Simulation summary

amorphous In-Ga-Zn-O (In:Ga:Zn = 10:1:1), O atom (neighbours In at 2.16 Å (which has 6 O), In at 2.16 Å (6 O), In at 2.18 Å (6 O), In at 2.19 Å (5 O); 3.65 Å from the defect) at an O vacancy (charge +2; the missing O was bonded to 2 In and 1 Ga; nearest metals Ga at 2.1 Å, In at 2.4 Å, In at 2.4 Å, Zn at 2.9 Å and In at 3.5 Å) by HSE06 ΔSCF on r²SCAN geometries (remark: not checked against measurements; a learned potential made the glass; without the cell's charged background, about 0.2 eV higher per unit of positive charge) -> core-level O 1s binding-energy shift (relative to its element's mean in the defect-free film) -0.23 eV
(001)Si/SiO2 structure, O atom (bonded to 2 Si at 1.62 Å with an angle of 131°; 3.7 Å from the defect's centre; 2.9 Å into the amorphous SiO2 from the interface) at a Si dangling bond (backed by three Si, a model of the Pb1 centre) with added F (charge 0; at the interface) in a stack by HSE06 ΔSCF (remark: atoms' shifts narrowly missed their lab check; one small model of the interface) -> core-level O 1s binding-energy shift (relative to the mean line inside the amorphous SiO2 without the defect) -0.29 eV
amorphous In-Zn oxide (In:Zn = 2:1), O atom (neighbours In at 2.12 Å (which has 6 O), In at 2.12 Å (3 O), In at 2.13 Å (5 O), In at 2.42 Å (6 O); 2.65 Å from the defect) at an O vacancy holding two H (charge 0; as two H on metals; the missing O was bonded to 4 In; nearest metals In at 1.7 Å, In at 2.4 Å, In at 2.4 Å, In at 2.8 Å and Zn at 3.7 Å) by LAK ΔSCF on r²SCAN geometries (remark: not checked against measurements; a learned potential made the glass; includes a lasting rearrangement of the glass) -> core-level O 1s binding-energy shift (relative to its element's mean in the defect-free film) 0.16 eV
bare (0001)-oriented β-Si3N4 surface, O atom (bonded to C; O-C 1.14 Å; one of 3 alike) of intact adsorbed Mo(CO)6, adsorbed at an areal density of 0.67/nm² by PBEsol ΔSCF on r²SCAN+rVV10 geometries (remark: not checked against measurements; the surface is metastable, as it has a lower form; at best metastable, as a reacted form is lower) -> core-level O 1s binding-energy shift (relative to O bonded to C in gaseous hexacarbonylmolybdenum) -0.96 eV